- Si2CGe (R3m), (11-20) surface, 10.1 Å film: LDA density of states within about 0.2 eV of the Fermi level 0.297 states/eV per atom
- InMo3Se3 (No. 176), (0001) facet, t_film = 11.1 Å: LDA calculated band gap 0.00 eV; vs experimental value: bulk InMo3Se3 (P63/m): band gap 0 eV (a metal, no gap)
- C54 TiSi2 (Fddd), (001) surface, 6.4 Å film: PBE work function 3.77 eV; vs experimental value: TiSi2 (Fddd): work function 4 eV
- K2H4PN (No. 6): r2SCAN volume 18.1 Å³/atom